compound	space group	system	functional	remark	result
Sc5ZrIn6	Immm	(100) surface, ending in Sc5ZrIn6 over Sc5ZrIn6	DFT (r2SCAN)	-	isotropic part of the surface stress tensor (positive for tension) 2.1 N/m
cubic Y2O3	Ia-3, no. 206	O interstitial paired with substitutional Ge on the Y site	DFT (r2SCAN)	Ge_Y–O_i(-1) is lower with its parts further apart	association energy (Ge_{Y}^1+ + O_{i}^2- ⇌ (Ge_{Y}-O_{i})^1-, energy released on pairing) 0.35 eV
(211)-oriented cubic La4Rh3 surface	I-43d, no. 220	outermost layer La, subsurface Rh	DFT (r2SCAN)	-	work function Φ 2.48 eV
cubic Mg3Al2Si3O12	Ia-3d, no. 230	substitutional Ce on the Mg site	r2SCAN with HSE06 band edges	-	PL band width W(300 K) for electron capture by the +2 state 0.76 eV
4H-SiC	-	substitutional Ti on the Si site paired with substitutional S on the C site	hybrid DFT (HSE06)	-	net magnetic moment of the defect with charge +2 0 Bohr magnetons; net magnetic moment of the defect with charge +1 1 Bohr magnetons; net magnetic moment of the defect with charge 0 2 Bohr magnetons
La5RuTe2	Pbam	(010) surface, ending in La over Te	r2SCAN+rVV10	-	isotropic part of the surface stress tensor (positive for tension) 0.1 N/m
δ-Ni2Si	-	isolated Mo solute atom	DFT (r2SCAN)	it replaces Ni; with a chemical potential of -0.64 eV for the replaced atom	solution enthalpy referenced to the pure solute element 0.32 eV
(010)-oriented triclinic PrMoO4Br surface	P-1, no. 2	outermost layer O, subsurface Br, from the bulk band edges	DFT (r2SCAN)	4f levels left out	CBM depth below vacuum 4.90 eV